{"compound": "bare α-Al2O3(0001)", "system": "ligand transfer O* + BBr3 → O-BBr2* + Br*, which hands Br to a top Al atom (originally bonded to 3 O), 1.37 nm² cell", "method": "transition-state theory on ωB97M-V//r2SCAN+rVV10", "remark": "not checked against measurements", "log10 of the kinetic constant in s⁻¹ for the adsorbed molecule passing over the barrier at 150 °C": 11.8, "log10 of the kinetic constant in s⁻¹ for the adsorbed molecule passing over the barrier at 250 °C": 12.0, "log10 of the kinetic constant in s⁻¹ for the adsorbed molecule passing over the barrier at 350 °C": 12.2}
{"compound": "clean Si(001)-(2×1) surface", "system": "reaction SiHCl3(g) → SiCl3* + H* (dissociative adsorption) at the two atoms of one dimer (bare Ge and bare Ge), 2.36 nm² cell", "method": "transition-state theory on r2SCAN+rVV10", "remark": "this method missed its lab check on barriers", "log10[k(800 °C)/s⁻¹], starting from the adsorbed state": 9.2, "log10[k(1000 °C)/s⁻¹], starting from the adsorbed state": 9.6}
{"compound": "Si(001)-2×1 with H background coverage around the reaction site and one Sb atom just beneath that site", "system": "reaction Cl* + H* → HCl(g) (recombinative desorption) at neighbouring atoms of two dimers in one row (Si-Cl and Si-H), 2.36 nm² cell", "method": "transition-state theory on HSE06-D3(BJ)//r2SCAN+rVV10", "remark": "r2SCAN+rVV10 missed its lab check on barriers; the products lie above the transition state", "log10(k/s⁻¹) at 400 °C": 0.0, "log10(k/s⁻¹) at 600 °C": 3.1, "log10(k/s⁻¹) at 800 °C": 5.1, "log10(k/s⁻¹) at 1000 °C": 6.4}
{"compound": "otherwise bare Si(001)-(2×1)", "system": "reaction CH3* → CH2* + H* (decomposition of an adsorbed fragment; the group's H moves to a surface Si atom that is two bonds from its site, and its C atom bonds to a surface Si atom that is bonded to its site) at the two atoms of one dimer (Si-CH3 and Si-H), 2.36 nm² cell", "method": "transition-state theory on r2SCAN+rVV10", "remark": "this method missed its lab check on barriers; a bare dimer is flat rather than buckled in some state; a state with two lone dangling bonds may have a lower, spin-polarized form", "log10(k/s⁻¹) at 400 °C": -0.9, "log10(k/s⁻¹) at 600 °C": 2.3, "log10(k/s⁻¹) at 800 °C": 4.3, "log10(k/s⁻¹) at 1000 °C": 5.7}
{"compound": "otherwise bare Ge(001)-(2×1)", "system": "reaction Cl* + H* → HCl(g) (recombinative desorption) at the two atoms of one dimer (Ge-Cl and Sn-H), 2.56 nm² cell", "method": "transition-state theory on RPBE//r2SCAN+rVV10", "remark": "r2SCAN+rVV10 missed its lab check on barriers; the products lie above the transition state", "log10(k/s⁻¹) at 300 °C": 2.3, "log10(k/s⁻¹) at 400 °C": 3.9, "log10(k/s⁻¹) at 500 °C": 5.1}
{"compound": "otherwise bare Si(001)-(2×1)", "system": "reaction Cl* + H* → HCl(g) (recombinative desorption) at the two atoms of one dimer (Si-Cl and Sn-H), 2.36 nm² cell", "method": "transition-state theory on HSE06-D3(BJ)//r2SCAN+rVV10", "remark": "r2SCAN+rVV10 missed its lab check on barriers; the products lie above the transition state", "log10(k/s⁻¹) at 400 °C": -0.4, "log10(k/s⁻¹) at 600 °C": 2.7, "log10(k/s⁻¹) at 800 °C": 4.7, "log10(k/s⁻¹) at 1000 °C": 6.0}
{"compound": "hydrogen-terminated germanium (111) with one Ge-H bond per top-layer atom", "system": "etch step (*Ge)3GeH + HF(g) + NH3(g) → (*Ge)3GeF + H2(g) + NH3(g) (HF replacing H, with NH3 as the proton's relay), 1.25 nm² cell", "method": "transition-state theory on rev-vdW-DF2//r2SCAN+rVV10", "remark": "r2SCAN+rVV10 missed its lab check on barriers", "log base 10 of the per-second reaction rate constant of the adsorbed species at 25 °C": -6.4, "log base 10 of the per-second reaction rate constant of the adsorbed species at 250 °C": 1.3, "log base 10 of the per-second reaction rate constant of the adsorbed species at 600 °C": 5.4}
{"compound": "α-cristobalite SiO2(101) with 4.9 single silanols per nm²", "system": "reaction O-H* + O-AlCl2* → (O)2AlCl* + HCl (later ligand exchange; following O-H* + AlCl3 → O-AlCl2* + HCl; the grafted Al is bonded to one O and one OH of the surface), 1.63 nm² cell", "method": "transition-state theory on HSE06-D3(BJ)//r2SCAN+rVV10", "remark": "r2SCAN+rVV10 missed its lab check on barriers; a lower path may exist; the products lie above the transition state", "log10(k/s⁻¹) at 100 °C": -2.8, "log10(k/s⁻¹) at 200 °C": 0.6, "log10(k/s⁻¹) at 300 °C": 2.8, "log10(k/s⁻¹) at 400 °C": 4.4}
{"compound": "Ir(111), with a quarter layer of O in fcc hollows (2×2)", "system": "reaction Ru(EtCp)2 → C14H17Ru* + H* (dissociative adsorption), 1.02 nm² cell", "method": "transition-state theory on r2SCAN+rVV10", "remark": "this method missed its lab check on barriers; a higher saddle may lie on the way", "log10[k(100 °C)/s⁻¹], starting from the adsorbed state": 0.3, "log10[k(200 °C)/s⁻¹], starting from the adsorbed state": 2.8, "log10[k(300 °C)/s⁻¹], starting from the adsorbed state": 4.5, "log10[k(400 °C)/s⁻¹], starting from the adsorbed state": 5.7}
{"compound": "W(110) with its terrace covered by 0.9 Br per nm²", "system": "etch step *WBr2 + *Br → WBr3(g) (the W is an adatom, and takes Br from the terrace), 1.13 nm² cell", "method": "transition-state theory on RPBE//r2SCAN+rVV10", "remark": "not checked against measurements; the products lie above the transition state", "log10(k/s⁻¹) for barrier crossing at 25 °C": -8.6, "log10(k/s⁻¹) for barrier crossing at 250 °C": 0.5, "log10(k/s⁻¹) for barrier crossing at 600 °C": 5.3}
{"compound": "monoclinic HfO2(-111) ALD starting surface with 2.3 terminal hydroxyls and 2.3 bridging hydroxyls (OH) per nm²", "system": "reaction O-H* + O-Hf(NEt2)3* → (O)2Hf(NEt2)2* + HNEt2 (later ligand exchange; following O-H* + Hf(NEt2)4 → O-Hf(NEt2)3* + HNEt2; the grafted Hf is bonded to two O of the surface), 1.31 nm² cell", "method": "transition-state theory on rev-vdW-DF2//r2SCAN+rVV10", "remark": "r2SCAN+rVV10 missed its lab check on barriers; a higher saddle may lie on the way; the products lie above the transition state", "log10(k/s⁻¹) at 100 °C": 6.5, "log10(k/s⁻¹) at 200 °C": 7.9, "log10(k/s⁻¹) at 300 °C": 8.8, "log10(k/s⁻¹) at 400 °C": 9.4}
{"compound": "biaxially strained GaN(10-10) (+3.0% in plane, otherwise clean)", "system": "reaction H* + H* → H2(g) (recombinative desorption) at two bonded surface atoms (Ga-H and N-H), 1.40 nm² cell", "method": "transition-state theory on rev-vdW-DF2//r2SCAN+rVV10", "remark": "r2SCAN+rVV10 missed its lab check on barriers", "log10(k/s⁻¹) at 700 °C": 2.1, "log10(k/s⁻¹) at 900 °C": 4.0, "log10(k/s⁻¹) at 1100 °C": 5.4}
{"compound": "4H-polytype SiC(0001) otherwise covered by H", "system": "reaction SiH3* → SiH2* + H* (decomposition of an adsorbed fragment; the group's H moves to a surface Si atom that is two bonds from its site) at two neighbouring top atoms (Si-SiH3 and bare Si), 0.98 nm² cell", "method": "transition-state theory on r2SCAN+rVV10", "remark": "this method missed its lab check on barriers", "log10(k/s⁻¹) at 1100 °C": 11.4, "log10(k/s⁻¹) at 1350 °C": 11.7, "log10(k/s⁻¹) at 1600 °C": 11.8}
{"compound": "β-Si3N4(0001) with a mixed termination of 6.0 NH2 nm⁻² and 6.0 NH nm⁻²", "system": "etch step (*N)ZrF3 + HF(g) → *NH + ZrF4(g) (HF breaking the last Zr-N back bond; once the site has reacted with 2 HF; Zr in place of the reacting Si atom; the site also has a dative bond to *NH2), 1.50 nm² cell", "method": "transition-state theory on rev-vdW-DF2//r2SCAN+rVV10", "remark": "r2SCAN+rVV10 missed its lab check on barriers; a lower adsorbed state, with the proton already passed, may exist; the products lie above the transition state", "log base 10 of the per-second reaction rate constant of the adsorbed species at 25 °C": -3.9, "log base 10 of the per-second reaction rate constant of the adsorbed species at 250 °C": 3.1, "log base 10 of the per-second reaction rate constant of the adsorbed species at 600 °C": 6.9}
{"compound": "AlN(10-10) with NH2 and H coadsorbed on all surface Al and N sites, respectively (one per site)", "system": "reaction NH2* + H2S → SH* + NH3 (surface group's replacement), 0.93 nm² cell", "method": "transition-state theory on HSE06-D3(BJ)//r2SCAN+rVV10", "remark": "not checked against measurements", "log10 of the rate constant of crossing the barrier in s⁻¹ (from an intermediate, 300 °C)": 2.3, "log10 of the rate constant of crossing the barrier in s⁻¹ (from an intermediate, 400 °C)": 3.8}
{"compound": "otherwise uncovered (10-10) surface of In0.25Ga0.75N", "system": "reaction Mg(C5H5)2(g) + NH2* → NH(MgC5H5)* + C5H6(g) (exchange with a surface group; the two bonds swap partners) at a surface Ga atom, a neighbouring N bears H, 1.39 nm² cell", "method": "transition-state theory on r2SCAN+rVV10", "remark": "not checked against measurements; a higher saddle may lie on the way; a lower path may exist; crowded by its periodic images; one random arrangement of the alloy; the products lie above the transition state; the saddle covers only a later part of the step", "base-10 logarithm of the rate constant (s⁻¹) at 700 °C, with the start of the path as the reference state": 4.5, "base-10 logarithm of the rate constant (s⁻¹) at 900 °C, with the start of the path as the reference state": 6.0, "base-10 logarithm of the rate constant (s⁻¹) at 1100 °C, with the start of the path as the reference state": 7.1}
{"compound": "hydroxylated wurtzite ZnO(0001), with 5.6 bridging OH per nm²", "system": "reaction O-H* + SnMe4 → O-SnMe3* + CH4 (first ligand exchange), 1.08 nm² cell", "method": "transition-state theory on rev-vdW-DF2//r2SCAN+rVV10", "remark": "r2SCAN+rVV10 missed its lab check on barriers; the polar slab has an unscreened field", "log10[k(100 °C)/s⁻¹], starting from the adsorbed state": 2.7, "log10[k(200 °C)/s⁻¹], starting from the adsorbed state": 4.7, "log10[k(300 °C)/s⁻¹], starting from the adsorbed state": 6.0, "log10[k(400 °C)/s⁻¹], starting from the adsorbed state": 6.9}
{"compound": "Ru(0001) with its terrace covered by 4.0 Cl per nm²", "system": "etch step *RuO3 + *Cl → RuO3Cl(g) (the Ru is an adatom, and takes Cl from the terrace), 1.01 nm² cell", "method": "transition-state theory on rev-vdW-DF2//r2SCAN+rVV10", "remark": "not checked against measurements; a higher saddle may lie on the way; a lower path may exist; a structure isn't fully relaxed; the products lie above the transition state", "log10(k/s⁻¹) for barrier crossing at 25 °C": -3.6, "log10(k/s⁻¹) for barrier crossing at 250 °C": 3.8, "log10(k/s⁻¹) for barrier crossing at 600 °C": 7.8}
{"compound": "HfF4(100) with one added HfF4 unit", "system": "ligand transfer F* + Si(CH3)4 → CH3* + SiF(CH3)3, which hands CH3 to the added Hf atom (originally bonded to 6 F), 1.52 nm² cell", "method": "transition-state theory on ωB97M-V//r2SCAN+rVV10", "remark": "r2SCAN+rVV10 missed its lab check on barriers", "log10 of the kinetic constant in s⁻¹ for the adsorbed molecule passing over the barrier at 150 °C": -4.4, "log10 of the kinetic constant in s⁻¹ for the adsorbed molecule passing over the barrier at 250 °C": -1.2, "log10 of the kinetic constant in s⁻¹ for the adsorbed molecule passing over the barrier at 350 °C": 1.0}
{"compound": "adsorbate-free Si(001)-(2×1) strained biaxially by −3.0% in the surface plane", "system": "reaction P (adatom) + Si (top layer) → P (top layer) + Si (adatom) (an adatom's exchange into the top layer), 2.22 nm² cell", "method": "transition-state theory on HSE06-D3(BJ)//r2SCAN+rVV10", "remark": "not checked against measurements", "log10(k/s⁻¹) at 400 °C": 5.3, "log10(k/s⁻¹) at 600 °C": 7.1, "log10(k/s⁻¹) at 800 °C": 8.2, "log10(k/s⁻¹) at 1000 °C": 9.0}
{"compound": "fluorinated anatase TiO2(101), with 5.2 terminal F and 5.2 bridging F per nm²", "system": "etch step *TiF2 + *O + HF(g) + HF(g) → *TiF2-F + *O-H + HF(g) (HF splitting its H-F bond over TiF2 and O, with a second HF as the proton's relay), 1.16 nm² cell", "method": "transition-state theory on r2SCAN+rVV10", "remark": "not checked against measurements", "log base 10 of the per-second reaction rate constant of the adsorbed species at 25 °C": -7.0, "log base 10 of the per-second reaction rate constant of the adsorbed species at 250 °C": 0.7, "log base 10 of the per-second reaction rate constant of the adsorbed species at 600 °C": 4.6}
{"compound": "Si(001)-2×1 with H background coverage around the reaction site and one Ga atom just beneath that site", "system": "reaction Si2H6(g) → SiH3* + SiH3* (dissociative adsorption) at the two atoms of one dimer (bare Si and bare Si), 2.36 nm² cell", "method": "transition-state theory on HSE06-D3(BJ)//r2SCAN+rVV10", "remark": "r2SCAN+rVV10 missed its lab check on barriers", "log10[k(800 °C)/s⁻¹], starting from the adsorbed state": 10.2, "log10[k(1000 °C)/s⁻¹], starting from the adsorbed state": 10.6}